Calculated properties

At the DFT-r2SCAN level, YPd2Sn (space group Fm-3m) shows a magnetic moment of 0.00 μB per atom.
At the DFT-r2SCAN level, intermetallic Fe2Ga (space group Cmmm) shows a magnetic moment of 1.71 μB per atom.
According to DFT-r2SCAN, Tl2HgSnS4 (space group I-42m) has a magnetic moment of 0.00 μB per atom.
At the r2SCANh level, Cs2PbGe (cesium lead germanide) (space group I-42d) shows a magnetic moment of 0.00 μB per atom.
At the r2SCAN+U level, Al19CrO30 (space group P1) (remark: the magnetic order is undecided) shows a magnetic moment of 0.06 μB per atom.
According to r2SCAN+rVV10, AgSn2As3 (silver tin arsenide) (space group Cc) has a magnetic moment of 0.00 μB per atom.
According to DFT-r2SCAN, K6MgCl8 (potassium magnesium chloride) (space group I4/mmm) has a magnetic moment of 0.00 μB per atom.
According to DFT-r2SCAN, Ag2BeGeSe4 (space group I-4) has a magnetic moment of 0.00 μB per atom.
At the DFT-r2SCAN level, K2BaBeI6 (space group Cmc21) shows a magnetic moment of 0.00 μB per atom.
According to r2SCAN+rVV10, Zn2SiS4 (space group I-4) has a magnetic moment of 0.00 μB per atom.
According to r2SCAN+rVV10, germanium(II) sulfide (space group C2/m) has a magnetic moment of 0.00 μB per atom.
At the r2SCAN+U level, Pm7Mn9O28 (promethium manganese oxide) (space group Cm) (remark: 4f moments left out) shows a magnetic moment of 0.64 μB per atom.
According to DFT-r2SCAN, Cu3ZnS3Cl (space group R3m) has a magnetic moment of 0.00 μB per atom.
At the r2SCAN+U level, Mn2PdO6 (manganese palladium oxide) (space group Pbcn) shows a magnetic moment of 0.00 μB per atom.
According to DFT-r2SCAN, ScGeAsTe4 (space group Pnma) has a magnetic moment of 0.00 μB per atom.
According to DFT-r2SCAN, barium nickel trioxide (space group P63cm) has a magnetic moment of 0.00 μB per atom.
According to r2SCAN+rVV10, YSc4O (space group Cmcm) has a magnetic moment of 0.00 μB per atom.
At the DFT-r2SCAN level, Y2Sc2Te2Se3S2 (space group P-1) shows a magnetic moment of 0.00 μB per atom.
According to r2SCAN0, pyrochlore scandium pyrosilicate has a magnetic moment of 0.00 μB per atom.
At the DFT-r2SCAN level, platinic oxide (space group Fd-3m) shows a magnetic moment of 0.00 μB per atom.
According to DFT-PBEsol, Co2InP (space group Pmmn) has a magnetic moment of 0.00 μB per atom.
At the r2SCAN+U level, Cs4Cu6O5 (cesium copper oxide) (space group P63/m) shows a magnetic moment of 0.00 μB per atom.
At the DFT-r2SCAN level, YBi7Mo4O24 (yttrium bismuth molybdenum oxide) (space group P1) shows a magnetic moment of 0.00 μB per atom.
According to DFT-HSE06, intermetallic SnBi (space group R3m) has a magnetic moment of 0.00 μB per atom.
At the DFT-r2SCAN level, Cd2SeS (space group I-42d) shows a magnetic moment of 0.00 μB per atom.
At the r2SCAN+rVV10 level, Ag2CdP8 (silver cadmium phosphide) (space group P21/c) shows a magnetic moment of 0.00 μB per atom.
At the DFT-r2SCAN level, Li5Ge3 (lithium germanide) (space group P63/mcm) shows a magnetic moment of 0.00 μB per atom.
According to r2SCAN+rVV10, Li8(NO3)6(O2) (space group P21/c) has a magnetic moment of 0.00 μB per atom.
At the DFT-r2SCAN level, Ti3TaFe2NiIrAs4 (space group Cm) shows a magnetic moment of 0.00 μB per atom.
At the DFT-r2SCAN level, Rb2YScS4 (rubidium yttrium scandium sulfide) (space group R-3m) shows a magnetic moment of 0.00 μB per atom.
According to r2SCAN+rVV10, Mg4Te3S (space group Pmm2) has a magnetic moment of 0.00 μB per atom.
According to DFT-HSE06, K6Mg3As4S13 (space group R3c) has a magnetic moment of 0.00 μB per atom.